DFT results

| Compound | Space group | Case | Functional | Remark | Result |
|---|---|---|---|---|---|
| c-[C(CCH)CHCH(O)CHCHCH]* + O* → c-[C(CC)CHCH(O)CHCHCH]* + OH* on Mo(111) | - | - | r2SCAN+rVV10//rev-vdW-DF2 | not checked against measurements | reaction energy relative to isolated adsorbed species, without coadsorbate interactions 0.00 eV |
| perovskite PbTiO3 | - | stress-free, space group P4mm, pseudocubic axes a ≤ b ≤ c, single domain at 0 K and fixed strain | r2SCAN+rVV10 with PBEsol's Born charges and ε∞ | this method missed its lab check; functionals give different forms of the perovskite cell; the cell is polar, so this may be a frozen ferroelectric's response | static dielectric constant along a 90.9; b-axis static dielectric constant 90.9; static permittivity εc 23.5 |
| Ni2Si | Pnma, #62 | carbon in an interstitial position (C_i), energetically preferred site, C with 2 Si and 4 Ni neighbors, CH4 as the C source, H2 released | PBEsol on rescaled r2SCAN geometries | not checked against measurements | solution energy without ZPE correction 4.09 eV; energy of dissolution (r2SCAN ZPVE included) 3.57 eV |
| CH2 adsorbed on OH-terminated amorphous SiO2 (4.1 OH nm⁻²) | - | undissociated, 0.69 molecules/nm² | ωB97M-V//r2SCAN+rVV10 | the same calculation in r2SCAN+rVV10 missed its lab check; one small patch, and a learned potential made the glass; the surface is metastable, as it has a lower form; at best metastable, as a reacted form is lower in r2SCAN+rVV10 | adsorption energy, negative when adsorption is favourable -0.17 eV |
| aqueous cleavage of the Sn-O bond of Sn(OH)3-OSn(OH)2CH3 (a cluster model of a tin-oxo resist) by H2O2 (keeping its O-O bond) | - | extra explicit waters: 3, etchant: 1 M, path: new group binds to the metal first | ωB97M-V/C-PCM//B3LYP-D4 | this method missed its lab check; rough, as its top isn't a saddle; the metal has fewer neighbors than in many solids, so may react far more easily than its film; the metal may hold too few waters; ωB97M-V's barriers on metals are below measured ones; forms with a further bridge, which can be much lower, were left out | activation free energy at 25 °C (largest rise from the reactants or any earlier minimum) 69.2 kJ/mol; per-bond log10 TST rate (rate in s⁻¹) for 1 M etchant at T = 25 °C 0.7 |
| clean (0001) face of Al2O3 in the alpha phase | - | F atom (in C5HF6O2; bonded to C; one of 6 alike) of reacted hexafluoroacetylacetone (enol) (split into C5HF6O2 (on Al) and H (on O)), θ = 0.73 nm⁻² | r2SCAN on r2SCAN+rVV10 geometries | other products may be lower | ground-state QTAIM charge of F -0.66 e; atoms-in-molecules (AIM) charge on F with the core vacancy present and its charge counted 0.07 e; number of electrons gained by the adsorbate on core-hole formation from Bader analysis, which overestimates the charge transfer 0.07; highest minus lowest initial-state F 1s core-level shift (CLS) among like atoms 0.17 eV |
| reaction AlCpI* → Al(Cp)* + I* on Al-terminated Al3Ta(110) | - | - | rev-vdW-DF2 | - | d(Al–I) at the transition state for the bond being cleaved 3.67 angstrom; transition-state imaginary-mode wavenumber with immobile slab atoms, sign dropped 31 1/cm; q_Bader(ads) at the TS -0.54 e; E_ZPE(TS) − E_ZPE(IS) 0.00 eV |
| isolated slab with 6 metal-atom layers built from bulk ferroelectric Pca21 ZrO2 in the (001) orientation | - | polar axis ∥ c, H2O coverage of 1 per 27 Å² cell on each face, face signs from as-cut P | r2SCAN on r2SCAN+rVV10 geometries | not checked against measurements; the film left that phase as it relaxed, and what it became depends on the search | slab energy in excess of the bulk crystal and free H2O at 0 K, divided by the total area of both surfaces 0.472 J m⁻²; formation energy relative to monoclinic P21/c bulk and gas-phase H2O at 0 K 181.2 meV per cation |
| antipolar orthorhombic (Pbca) ZrO2 with Mg on 3.12% of the cation sites and compensating vacancies on 1.56% of the O sites | - | clamped to the polar phase's (111) plane at +1% biaxial strain, in its own lowest orientation, one quasi-random Zr31MgO63 cell | HSE06 on r2SCAN+rVV10 geometries | not checked against measurements | theoretical band gap (counting any defect levels) 5.16 eV |
| polar orthorhombic (Pca21) HfO2 with Mg on 3.12% of the cation sites and compensating vacancies on 1.56% of the O sites | - | clamped to the polar phase's (001) plane at +1% biaxial strain, in its own lowest orientation, one quasi-random Hf31MgO63 cell | r2SCAN+rVV10 | not checked against measurements | smallest of the three pseudocubic lattice parameters 4.994 angstrom; intermediate pseudocubic lattice constant 5.065 angstrom; long-axis lattice parameter of the pseudocubic cell 5.275 angstrom |
| ordered Hf0.5Zr0.5O2 | Pc, #7 | carbon–silicon complex (C_O–Si_Hf), polar orthorhombic phase, Hf and Zr in alternate (001) planes, charge -2, on the O site with 2 Hf at 2.13 to 2.25 Å and 2 Zr at 2.13 to 2.26 Å, atom: Zr with 6 O at 2.11 to 2.40 Å and 1 C at 2.17 Å, 2.2 Å from the defect | DFT-r2SCAN | - | Zr Bader charge q (ground state) 2.52 e; Zr Bader charge variation ΔQ with respect to the perfect lattice -0.15 e |
| amorphous InGaZnO4 | - | O atom (of a hydroxyl; neighbours Ga at 1.93 Å (which has 4 O), Ga at 1.95 Å (5 O); H at 0.978 Å; 0.98 Å from the defect) at interstitial H (charge +1; as a hydroxyl; nearest metals Ga at 2.4 Å, Ga at 2.5 Å, Zn at 2.7 Å, Ga at 3.0 Å and Ga at 3.1 Å), 1 eV smearing, energy calibration from the experimental ZnO peak position | LAK with a full core hole on r2SCAN geometries | not checked against measurements; a learned potential made the glass | X-ray absorption cross-section σ at O K-edge peak 1 of 2 1.76 Mb; peak absorption cross section at the oxygen K edge (2nd peak out of 2) 1.29 Mb |
| bare TiN(100) surface | - | C atom (in C5H9O2; bonded to 3 H and C; one of 3 alike) of reacted tBuCOOH (split into C5H9O2 (on Ti) and H (on Ti)), θ = 0.86 nm⁻² | r2SCAN ΔSCF on r2SCAN+rVV10 geometries | its lab check passed, but had no case like this; other products may be lower; the hole is probably overscreened in this small cell; a charge-transfer final state, so the main line may lie higher | C 1s binding energy (referenced to the Fermi level, calibrated to one measured line) 285.82 eV |
| one Kr atom on free-standing monolayer h-BN with a four-atom hole (one N and its three neighbours) whose 6 rim atoms are replaced by O | - | - | r2SCAN+rVV10 | r2SCAN+rVV10 missed its lab check on the few such cases measured | ΔETS for permeation (vs. free gas) 2.01 eV; adsorption energy E_ads in the physisorbed state (negative when bound) -0.155 eV; permeation barrier height E(TS) − E(physisorbed) 2.16 eV |
| gaseous SnMe2(iPr) | - | name: isopropyldimethyltin | ωB97M-V//ωB97X-D3(BJ) | not checked against measurements | ionisation energy (vertical) 7.04 eV; adiabatic ionization potential 6.20 eV; vertical electron affinity 0.98 eV; EA_ad 1.64 eV; anion VDE 2.02 eV |
| Al5Mo | R-3c, #167 | - | r2SCAN with spin–orbit coupling | not checked against measurements | total Fermi surface area, summed over both spins 14.3 Å⁻²; vF (Fermi-surface average) 6.87 ×10⁵ m/s; density of states at the Fermi level 0.239 states/(eV atom) |
| GaEt3 adsorbed on Si(100)-(2×1), with one F on each dimer atom | - | coverage 0.85 per nm², reacted: split into GaC4H10F (with F from the surface, unbound) and C2H5 (on Si), 1 Ga-C bond opened | HSE06-D3//r2SCAN+rVV10 | not checked against measurements; other products may be lower | reactive chemisorption energy, gas-phase reference (negative = exothermic) -1.66 eV |
| gas-phase dissociation LaCl2(NMe2)⁺ → LaCl2⁺ + NMe2 | - | - | ωB97M-V//ωB97X-D3(BJ) | not checked against measurements | ΔE of dissociation at 0 K 2.04 eV |
| O vacancy holding one H in amorphous In-Zn oxide (In:Zn = 1:5) | - | averaged across sites | HSE06 + transition-state theory with r2SCAN prefactors | a learned potential made the glass; not checked against measurements; in r2SCAN it would probably ionise first at some sites | log10 k_hop(100 °C) in s⁻¹, minimum-Ea transfer of H from a metal cation to a lattice oxygen giving OH, charge state +1 -3.3; log10 k_hop(250 °C) in s⁻¹, minimum-Ea transfer of H from a metal cation to a lattice oxygen giving OH, charge state +1 1.4; log10 k_hop(400 °C) in s⁻¹, minimum-Ea transfer of H from a metal cation to a lattice oxygen giving OH, charge state +1 4.1 |
| AlN(0001), with NH2 on three in four of the top Al atoms and NH3 on the rest | - | reaction N-H* + Mo(NMe2)4 → N-Mo(NMe2)3* + HNMe2 (Mo(NMe2)4 = tetrakis(dimethylamido)molybdenum), 1.00 nm² cell, gas at 10 Pa | transition-state theory on rev-vdW-DF2//r2SCAN+rVV10 | this method missed its lab check on sticking probabilities; a lower path may exist; a structure isn't fully relaxed; crowded by its periodic images; its electronic state is in doubt; the polar slab has an unscreened field | log10(r_net / s⁻¹) per site at 150 °C, competing reactions neglected -19.0; log10(r_net / s⁻¹) per site at 250 °C, competing reactions neglected -16.3; log10(r_net / s⁻¹) per site at 350 °C, competing reactions neglected -14.4; log10(r_net / s⁻¹) per site at 450 °C, competing reactions neglected -13.0 |
| cubic BAs | F-43m | Se on As's site, charge +1, no free-carrier scattering | r2SCAN + T-matrix and Boltzmann transport | this method missed its lab check on dopants that give free carriers | defect concentration for a 10% reduction in lattice thermal conductivity at room temperature 8.1e+18 cm⁻³; defect concentration for a 50% reduction in lattice thermal conductivity at room temperature 9.3e+19 cm⁻³ |
| a-Hf2Si2O5N2 | - | reaction Si-N + NH3 → Si-NH2 + H-N of one molecule with one Si-N bond, attack at Si bearing 2 O and 2 N, one 1.69 Å bond chosen as representative, leaving N attached to 3 Si with its other bonds 120° and 151° from it | transition-state theory on r2SCAN+rVV10 | not checked against measurements; a learned potential made the glass; other bonds change too; may be several orders of magnitude too high; the search is unsure in glasses with a metal; the attacked bond doesn't fully break; no tunnelling or back reaction | decadic logarithm of the rate in s⁻¹, normalised per bond, with the dissolved molecules in equilibrium with 1 bar of gas at 25 °C -51.4 |
| the reaction RuCp2* + H* → Ru(Cp)* + CpH* on Al-terminated RuAl(100) | - | - | harmonic transition-state theory on RPBE//rev-vdW-DF2 | the path may rise further; only an estimate, as no saddle converged | common logarithm of the rate constant of the forward reaction in s⁻¹ per site, at 200 °C and unit coverages -10.4; common logarithm of the rate constant of the forward reaction in s⁻¹ per site, at 300 °C and unit coverages -6.6; common logarithm of the rate constant of the forward reaction in s⁻¹ per site, at 400 °C and unit coverages -3.9; log10 of the reverse reaction rate per site in s⁻¹ at unit coverages and 300 °C -17.6 |
| ZrSi2 | Cmcm, #63 | (111)-oriented surface, outer planes as cut: Zr/Zr/Si/Si2 at depths of 0.0/0.7/0.9/1.7 Å, axes: 3.7 × 14.8 × 3.7 Å | r2SCAN+rVV10//rev-vdW-DF2 | not checked against measurements | surface energy (at mid-range chemical potentials) 2.59 J m⁻² |
| O at the asymmetric 35.4° grain boundary (1 -4 1)/(-11 -4 5) (Σ27) in fcc Cu | - | lowest arrangement found, 4.92 solute atoms per nm² | DFT-PBEsol | not checked against measurements; the solute changed the boundary's structure; a lower structure may exist | segregation energy per solute, mean, from its most favourable site in bulk Cu (negative if bound) -1.38 eV |
| Re(0001) with 3.8 Br/nm² on the terrace | - | etch step *ReBr + *Br → ReBr2(g) (the Re is an adatom, and takes Br from the terrace), surface area of 1.05 nm² per cell | r2SCAN+rVV10 | - | Bader atomic charge of the reacting bromine atom in the transition-state structure -0.42 e |
| 4H-SiC | P63mc | Mn on Si's site, on the 2a site with 4 C neighbours at a mean 1.88 Å | r2SCAN with HSE06 band edges | this method missed its lab check | maximum stable charge state, q_max 1 e; minimum stable charge state -2 e |
| rutile TiO2 | P42/mnm | interstitial Ag | r2SCAN with HSE06 band edges | a further charge may be stable; a lower state may be missing | maximum stable charge state, q_max 3 e; minimum stable charge state 0.00 e |
| elementary step CH2CC* + O* → CHCC* + OH* on Ru(10-15) | - | - | rev-vdW-DF2 | a much lower path may exist | d(C–H) at the transition state for the bond being cleaved 1.38 angstrom; length of the forming H-O bond in the transition state 1.29 angstrom; transition-state imaginary-mode wavenumber with immobile slab atoms, sign dropped 1528 1/cm; q_Bader(ads) at the TS -1.53 e; E_ZPE(TS) − E_ZPE(IS) -0.18 eV |
| H at the Σ9 (221)[1-10] symmetric tilt boundary in face-centred cubic Rh | - | at interstitial sites, 4.62 atoms nm⁻² of solute | PBEsol + Landauer transport | the same calculation in r2SCAN missed its lab check on pure metals' clean boundaries; may not be converged | solute-induced increase in specific grain boundary resistance 0.005 fΩ m²; resistance–area product (RA) 0.412 fΩ m²; mean reflection coefficient for electrons 48.0 %; G/A (Landauer) 1.166 ×10¹⁵ S/m² |
| gas-phase protolysis Pt(MeCp)(CH3)3 + CH3OH → Pt(CH3O)(CH3)3 + MeCpH | - | MeCpH: 1-methylcyclopentadiene | transition-state theory with Eckart tunneling on ωB97M-V//ωB97X-D3(BJ) | this method missed its lab check on rates | log₁₀[k∞(100 °C)/(cm³ molec⁻¹ s⁻¹)] -29.4; log₁₀[k∞(200 °C)/(cm³ molec⁻¹ s⁻¹)] -25.6; log₁₀[k∞(300 °C)/(cm³ molec⁻¹ s⁻¹)] -23.6; log₁₀[k∞(400 °C)/(cm³ molec⁻¹ s⁻¹)] -22.3 |
| SiCl2* → SiCl* + Cl* on C49 TiSi2(021) (Si-terminated, a < c < b setting) | - | - | optB88-vdW//rev-vdW-DF2 | the same calculation in rev-vdW-DF2 missed its lab check | reaction barrier measured from the adsorbed reactant 0.45 eV; energy of the activated complex relative to the reactant in the gas phase -1.63 eV |